1. polar Pca2₁ phase of ZrO2 with 18.8 cat.% Dy and compensating vacancies on 4.69% of O sites, stress-free, Zr26Dy6O61 SQS supercell, one configuration: HSE06 on r²SCAN+rVV10 geometries (remark: not checked against measurements; the polar phase is strongly distorted; a more distorted form of the stress-free polar phase is lower; 4f levels left out) theoretical electronic band gap (counting any defect levels) 5.0 eV
2. amorphous SiO2 with 4.1 OH per nm², reaction Ru(tmm)(CO)3 → Ru(tmm)(CO)2* + CO (Ru(tmm)(CO)3 = tricarbonyl(trimethylenemethane)ruthenium) at a full inhibitor layer of 2,2,6,6-tetramethyl-3,5-heptanedione (enol) (bound by Hthd + OH* → C11H19O2* + H2O; 1.4 per nm²), 1.45 nm² cell: rev-vdW-DF2//r²SCAN+rVV10 (remark: not checked against measurements; an unconfirmed saddle; one patch of a glass that a learned potential made; the reference layer relaxed to a lower form; the slab has a lower form) saddle-point energy relative to the isolated reactants 1.91 eV, reaction barrier from the adsorbed state 2.41 eV, inhibitor-induced shift in transition-state energy (inhibited minus uninhibited surface, each at its best site) 0.82 eV
3. P adatom on Co/Si-terminated CoSi2(110): r²SCAN+rVV10//rev-vdW-DF2 (remark: the same calculation in rev-vdW-DF2 missed its lab check) E_f (vs. PH3(g), H2(g)) -1.25 eV
4. acetic acid adsorbed on hydroxylated rutile SnO2(110), with 4.7 terminal OH and 4.7 bridging OH per nm², 0.78 intact molecules per nm²: r²SCAN+rVV10 net charge of the adsorbed species by Bader partitioning -0.02 e, vacuum level shift ΔE_vac due to adsorption -0.30 eV
5. cubic RuAl (ruthenium aluminide) (space group Pm-3m, #221), free-standing 1.9 nm thick (110) film, 9 monolayers, 300 K, transport along [001]: RPBE on rescaled r²SCAN geometries (remark: not checked against measurements; functionals differ widely on its moments) ballistic conductance per unit width at E − E_F = -0.2 eV 29.4 G₀/nm, ballistic conductance per unit width at E − E_F = -0.1 eV 29.3 G₀/nm, ballistic conductance per unit width at E − E_F = +0.1 eV 27.2 G₀/nm, ballistic conductance per unit width at E − E_F = +0.2 eV 23.2 G₀/nm
6. vacuum-separated HfO2 (100) slab containing 12 cation planes and constructed from the non-centrosymmetric orthorhombic structure (space group Pca2_1), polar axis [001], no adsorbates: one-shot HSE06 on r²SCAN+rVV10 orbitals and geometries (remark: not checked against measurements; the k-mesh can miss a band edge) ionisation energy I (mean of top and bottom faces) 8.44 eV, E_vac − E_CBM averaged over both faces 2.91 eV, theoretical electronic band gap (counting any surface states) 5.5 eV
7. tetragonal (P42/nmc) ZrO2 with La on 6.25% of the cation sites and compensating vacancies on 1.56% of the O sites, clamped to the polar phase's (111) plane at +3% biaxial strain, in its own lowest orientation, one quasi-random Zr30La2O63 cell: r²SCAN+rVV10 (remark: the tetragonal cell is distorted, and is tetragonal only on average) effective coordination number of La 7.5, average length of bonds to La 2.447 Å, effective coordination number of Zr 6.2, average length of bonds to Zr 2.141 Å, effective coordination number of O 3.2, average length of bonds to O 2.152 Å
8. reaction NH3* + Cl* → NH2* + HCl* on Si-terminated TaSi2(10-12): optB88-vdW//rev-vdW-DF2 (remark: the same calculation in rev-vdW-DF2 missed its lab check) transition-state energy relative to the separately adsorbed reactants 1.25 eV
9. OH-terminated amorphous Al2O3 (7.2 OH nm⁻²), reaction C6H15OSi* + H* → C6H16OSi at a full inhibitor layer of butyl(dimethylamino)dimethylsilane (bound by SiMe2(nBu)(NMe2) + H* → SiC6H15* + C2H7N; 2.7 per nm²), 1.11 nm² periodic slab model: r²SCAN+rVV10 (remark: this method missed its lab check on layers' densities and losses; one patch of a glass that a learned potential made; the slab has a lower form) activation energy 0.44 eV, reaction energy before product desorption 0.30 eV, E_rxn, separated final state 1.52 eV, E_des of the gaseous product 1.22 eV
10. amorphous InGaZnO4 with a low mass density of 4.75 g cm⁻³, O atom (neighbours Ga at 1.87 Å (which has 4 O), In at 2.09 Å (5 O), In at 2.21 Å (5 O), In at 2.54 Å (4 O); 2.4 Å from the defect) at an O vacancy (charge 0; the missing O was bonded to 2 In and 1 Ga; nearest metals Ga at 1.9 Å, In at 1.9 Å, In at 2.4 Å, Zn at 3.3 Å and Zn at 3.4 Å): LAK with a full core hole on r²SCAN geometries (remark: such values missed their lab check; a learned potential made the glass; the structure isn't a minimum in HSE06) O K-edge XANES onset shift (same atom, with defect minus without) -0.17 eV, shift of the intensity-weighted mean energy of the O K-edge absorption vs. the same atom with the defect absent -0.27 eV
11. a Si dangling bond (backed by two Si and one O) with added H near the interface of HfO2/SiO2 on Si(001), 0.6 Å into the Si from interface 1, the upper (001) face of Si against SiO2: HISS (remark: one site in one model; shallow levels aren't counted; a lower structure may be missing) q for all E_F within the Si band gap 0.00 e
12. orthorhombic CuS2 (copper disulfide) (space group Pnnm, #58), (100)-oriented single crystal, current in the (100) plane at 90° to [001], completely diffuse boundary scattering at the surfaces: r²SCAN + a Boltzmann size-effect model (remark: not checked against measurements; its bulk resistivity comes from a calculation that missed its lab check) resistivity of a 5 nm wide square wire at 295 K 48.7 μΩ·cm, resistivity of a 10 nm wide square wire at 295 K 37.4 μΩ·cm, resistivity of a 20 nm wide square wire at 295 K 31.6 μΩ·cm